## CaPtPb2O6 (space group Cmmm, orthorhombic), under uniaxial strain of +4.5% in the [100] direction, other dimensions fixed
LDA results
strain-induced change in total energy: 18.62 meV/atom
uniaxial stress (+ tensile, − compressive): 8.976 GPa

## SnPtS2Se2 (space group P2/m, monoclinic)
HSE06+D3(BJ) results
calculated bandgap: 1.36 eV

## Tl2Ga2AlAs5 (space group R3m)
GGA-PBEsol results
calculated bandgap: 0.00 eV

## BaSiP2O8 (space group C2/m), -2% uniaxial strain along [010]
HSE results
calculated bandgap: 7.31 eV